Simulation summary

compound  symmetry  functional  result
CoScO3  Pnma  r²SCAN+U  bulk modulus B0 238 GPa
monoclinic CsReH8  C2/m, no. 12  r²SCAN  V/N 14.2 Å³ per atom
trigonal LiVTe2  P-3m1, no. 164  r²SCAN  ΔEf -0.78 eV per atom
Ba2ReO3N  Immm  r²SCAN  ΔEf -2.09 eV per atom